At the GGA-PBEsol level, κ-Co3AlC [Pm-3m] (+1.5% shear strain between [110] and [001]) shows an avg. NN distance r$_{NN}$ of 1.989 Å, a shortest bond length from C to its first coordination sphere of 1.840 Å and a longest C bond length in the first coordination shell of 1.840 Å.